Calculated properties

When marcasite-type ruthenium diphosphide (space group Pnnm) is calculated with HSE06, the computed largest gap near E_F is 1.181 eV and the computed occupied-unoccupied gap is 1.181 eV. In the lab, it shows an optical gap of 0.8 eV (298 K).